Computed values

Compound	Symmetry	System	Functional	Remark	Result	lab value
Cd3ZnS3Te	Cm	(010) surface, 4.1 Å film	HISS	-	calculated band gap 3.73 eV	-
Ti4O7	P-1, #2	point defect Nb_Ti (site 4 of 4), 1 in 16	r²SCAN+rVV10	-	density of states within about 0.4 eV of the Fermi level 0.467 states/eV per atom; spin polarisation near the Fermi level 24.33 %; net spin moment of the cell 3.214 μB; largest spin moment on one atom 0.421 μB	-
KZrF5	Immm	-	SevenNet-l3i5+D3(BJ) (machine-learned potential)	without LO-TO splitting	top optical phonon 588 cm⁻¹	-
Hf3ZrFe4Cu2	P1	-	PBEsol	-	density of states within about 0.4 eV of the Fermi level 1.073 states/eV per atom; energy of mixing from Zr2Fe2Cu and Hf2Fe2Cu in the C2/c structure 0.389 meV/atom	-
In7GaSe8	Cm, #8	-	HSE12s+SOC	-	calculated smallest direct gap 1.202 eV; hole mass (harmonic mean over directions) 0.256 m_e	-
SnSi2Ge3	Pmm2	neutral Ge vacancy (site 6 of 6), 24-atom cell	r2SCAN	-	mean outward shift of the defect site's first shell of neighbours -0.197 Å; largest shift of a host atom 0.377 Å	-
Si2Te3	-	neutral Si-on-Te antisite in a sheet, 30-atom cell	HISS	-	work function 4.86 eV	-
CsHgBrI2	P2_1/m, #11	-	HSE06	-	lattice constant a 8.346 Å; lattice constant b 6.926 Å; lattice constant c 9.190 Å; density 4.332 g/cm³; mean distance to the nearest neighbour 2.875 Å; β of the conventional cell 105.6 °	-
Sr2Ag4SnGe3	C222, #21	point defect Pd_Ag (site 1 of 3), 1 in 12	HSE06	-	density of states within about 0.4 eV of the Fermi level 0.366 states/eV per atom	-
Pd5Sn	R32, #155	-	PET-MAD-S 1.6 (machine-learned potential)	-	shear modulus (Hill average) 38.52 GPa; Young's modulus (Hill average) 106.5 GPa; elastic constant C11 213.1 GPa; elastic constant C12 132.2 GPa; elastic constant C13 107.2 GPa; elastic constant C33 232.9 GPa	-
V2TaNbO8	Immm, #71	point defect Ta_V^0, 36-atom cell, from the pure elements	r2SCAN	doubtful: the run may have ended in a false, metastable or unconverged electronic or spin state	defect formation energy -1.16 eV	-
Zn2Sn2GeO8	C2/m, #12	(100) facet, 15.6 Å film	PBEsol	-	surface energy 0.28 J/m²	-
Ti2Nb2C3N	R-3m	(11-20) surface, 7.7 Å film	optB88-vdW	doubtful: it includes the strain energy of another functional's geometry	surface energy 3.31 J/m²	-
Ti6Ir5	Cmmm, #65	(010) facet, 6.3 Å film	PET-OMat-S (machine-learned potential)	-	surface energy 1.86 J/m²	-
Sc6In2O	Fm-3m, #225	(111) facet, 20.5 Å film	HSE06	-	calculated band gap 0.00 eV	-
SrCa7	Fm-3m	Ba substituting for Sr, 1 in 4	PBEsol	-	density of states within about 0.4 eV of the Fermi level 1.244 states/eV per atom	-
BaAuO2	P6_3/mmc, #194	-	mTASK	doubtful: a missing or small moment may come from starting with too little spin, or none	calculated band gap 0.00 eV	-
LaZr2Ga2	I4/mmm, #139	point defect Ga_Zr^0, 25-atom cell	r2SCAN	-	density of states within about 0.4 eV of the Fermi level 0.942 states/eV per atom	-
YbAg2Si2	I4/mmm, #139	(100) facet, 8.3 Å film	HISS	-	calculated band gap 0.00 eV	-
Nb2O5	P-1, #2	point defect Ge_Nb, 1 in 8	LDA	-	net spin moment of the cell 1 μB; largest spin moment on one atom 0.711 μB	-
chalcopyrite ZnGeAs2	-	point defect Ni_Zn, 6.25% Ni	HSE06	doubtful	calculated widest gap near the Fermi level 0.660 eV; calculated gap between filled and empty levels 0.660 eV; net spin moment of the cell 2 μB	undoped ZnGeAs2 (I-42d): band gap = 1.15 eV
ThIrAl	P-62m, #189	(10-10) facet, 12.3 Å film	r2SCAN	-	density of states within about 0.2 eV of the Fermi level 0.682 states/eV per atom	-
Na6TeSeH2	Fm-3m, #225	-	r2SCAN	-	mean electron mass 0.32 electron masses	-
FePtNi	C2, #5	(100) facet, 8.5 Å film	vdW-DF-cx	-	net moment 1.34 μB per atom	-